Task: estimate the r2SCAN+rVV10 result for the etch step (*O)3SiF + HF(g) + NH3(g) → (*O)2SiF2 + *OH + NH3(g) (HF breaking the Si-O back bond, with NH3 as the proton's relay) on (101)-oriented SiO2 in the alpha-cristobalite phase with 4.9 surface F atoms per nm² (A_cell = 1.63 nm²) (remark: this method missed its lab check on barriers; a higher saddle may lie on the way; the saddle covers only a later part of the step).
Answer: activation barrier (from the adsorbed state) 0.71 eV, transition-state energy (relative to the separated reactants) -0.45 eV and overall barrier (largest rise from any state to a later one, desorption included) 0.76 eV